Calculations on SrTiO₃ (perovskite, 8 f.u. cell, 4 Ca in place of Sr) (one SQS realization, (111) film epitaxially clamped to SrRuO₃, SG P1, axes pseudocubic, a ≤ b ≤ c) with PBEsol on r2SCAN+rVV10 geometries (remark: not checked against measurements) yield a mean Born effective charge of Ti along a of 6.78 e, a mean Born effective charge of Ti along b of 6.67 e, a mean Born effective charge of Ti along c of 5.77 e, a mean Born effective charge of O along a of -3.10 e, a mean Born effective charge of O along b of -3.07 e and a mean Born effective charge of O along c of -2.78 e.
With r2SCAN+rVV10, we obtain for Ba-substituted Pbca Hf₀.₅Zr₀.₅O₂ (antipolar orthorhombic), Ba/(all cations) = 6.25%, compensating O vacancy site fraction = 3.12% (epitaxial constraint: polar phase (001), biaxial strain 0%, orientation of lowest energy for this phase, 1 SQS, Hf₁₅Zr₁₅Ba₂O₆₂) (remark: not checked against measurements) a shortest edge of the pseudocubic cell of 5.035 Å, a middle edge of the pseudocubic cell of 5.118 Å and a longest edge of the pseudocubic cell of 5.297 Å.
With r2SCAN on r2SCAN+rVV10 geometries, we obtain for a surface O atom (bonded to Si, and to Sn of the adsorbate; 0.3 Å below the adsorbate-free surface's top heavy atom; one of 2 alike) beside the adsorbed product of the step O-H* + O-SnBr3* → (O)2SnBr2* + HBr (earlier: SnBr4 binds at O-H and loses Br as HBr) on amorphous SiO₂ surface at a coverage of 4.1 OH per nm² (adsorbed at an areal density of 0.69/nm²) (remark: one small patch, and a learned potential made the glass; the surface is metastable, as it has a lower form; the product may have lower forms) a Bader charge of O (ground state) of -1.42 e, a Bader charge of O (with the core hole, counting its charge) of -0.82 e and a range of the initial-state O 1s shifts over the like atoms (highest less lowest) of 0.17 eV.
Calculations on H at the C position (HC) in 4H-carborundum (space group #186) (polytype 4H, site C(k), defect charge -1, H off-site after relaxation, free-carrier scattering excluded, 1E20 defects/cm3, directional avg.) with r2SCAN + T-matrix and Boltzmann transport (remark: this method missed its lab check on dopants that give free carriers; the defect's scattering is probably a little low; rough, as a distortion around the defect is nearly unstable) yield a reduction of the lattice thermal conductivity at 300 K of 76 % and an added thermal resistivity at 300 K of 7.4 m K/kW.
Calculations on adsorption of TaCl₅ on Ta-terminated θ-TaN(0001) (bare) (adsorbed without dissociation, 1.12/nm²) with rev-vdW-DF2 (remark: partly dissociated, with a bond stretched by over 18%; the surface is metastable, as it has a lower form; at best metastable, as a reacted form is lower in r2SCAN+rVV10) yield a shortest bond from adsorbate Ta to surface Ta of 2.76 Å.
With rev-vdW-DF2, we obtain for scission of surface-bound Rh(PF₃)₂ into surface-bound Rh(PF₃) and PF₃ on Rh(100) (remark: an earlier saddle may be higher) a Rh-F distance in the transition state (breaking bond) of 2.37 Å, a magnitude of the transition state's imaginary frequency (rigid slab) of 28 cm-1, a net Bader charge on the adsorbate in the transition state of -0.07 e and a zero-point correction to the forward barrier of 0.01 eV.
With HSE, we obtain for interstitial fluorine in amorphous indium gallium zinc oxide (In:Ga:Zn = 1:1:4) (at a site where it rests at charge -1 as a fluoride ion, with F bonded to Zn at 2.10 Å, Zn at 2.19 Å, Zn at 2.24 Å, In at 2.49 Å, Fermi level at the conduction band minimum, against ½F2) (remark: a learned potential made the glass; not checked against measurements; one site in one model; may include the glass's own relaxation; includes a lasting rearrangement of the glass) a formation energy (charge -1) of -3.46 eV.
Calculations on a single Bi adatom on Fe(100) with transition-state theory on RPBE (remark: the same calculation in r2SCAN+rVV10 missed its lab check on barriers; the prefactor is assumed, and may be tenfold off) yield a rate per path of exchange with a surface atom (25 °C) of 6.1e-07 s⁻¹, a rate per path of exchange with a surface atom (100 °C) of 0.0033 s⁻¹, a rate per path of exchange with a surface atom (250 °C) of 61 s⁻¹ and a rate per path of exchange with a surface atom (400 °C) of 14000 s⁻¹.